r2SCAN with HSE06 band edges predicts that F substituting for O in triclinic B2Cd2O5 (space group #2) (2i position, fractional coordinates 0.26, 0.29, 0.52) has a number of unpaired electrons in the +1 charge state of 0.00, a number of unpaired electrons in the 0 charge state of 1 and a number of unpaired electrons in the -1 charge state of 0.00.
r2SCAN with HSE06 band edges gives a Pd interstitial in 4H-CSi (space group #186) (remark: further charges may be stable) a number of unpaired electrons in the +2 charge state of 0.00, a number of unpaired electrons in the +1 charge state of 1 and a number of unpaired electrons in the 0 charge state of 0.00.